DFT results

compound; case; functional; remark; result
α-cristobalite SiO2(101) surface with 4.9 single silanols/nm²; "etch step (*CH2)2(*O)SiF + HF(g) + H2O(g) → (*CH2)2SiF2 + *OH + H2O(g) (HF breaking the Si-O back bond, with H2O as the proton's relay; CH2 in place of two of the site's O neighbours), 1.63 nm² cell"; r2SCAN+rVV10; the saddle covers only a later part of the step; "barrier ZPE correction (referenced to the adsorbed initial state) -0.04 eV; ZPE correction to the transition-state energy relative to the separated reactants 0.15 eV"
Ge(110)-Cl surface; "reaction SiH4(g) + Cl* → SiH3* + HCl(g) (exchange with a surface group; the two bonds swap partners) at a surface Ge atom, 1.36 nm² cell"; r2SCAN+rVV10; includes the strain of a crowded layer; "zero-point vibrational contribution to the activation energy out of the adsorbed precursor state -0.05 eV; zero-point energy correction to the transition-state energy relative to the separated reactants -0.03 eV; zero-point energy correction to the adsorption energy before reaction 0.02 eV; zero-point energy correction to the reaction energy from the separated reactants to the separated products 0.00 eV"
amorphous Si3N4 with 4.3 NH2 and 4.3 NH per nm²; reaction NH2* + H2S → SH* + NH3 (surface group's replacement), 1.16 nm² cell; r2SCAN+rVV10; one patch of a glass that a learned potential made; "ZPVE correction to ΔE‡ referenced to the adsorbed reactants 0.12 eV; zero-point energy correction to the transition-state energy relative to the separated reactants 0.17 eV; zero-point energy correction to the adsorption energy before reaction 0.05 eV"